Simulation summary

Li$_{6}$BaPd$_{2}$ intermetallic [P6/mmm] by r²SCAN → highest Γ-point phonon frequency without LO–TO splitting 452 1/cm, wavenumber of the softest optical phonon 44 1/cm, frequency of Ba vibrating in phase with its periodic images 48 1/cm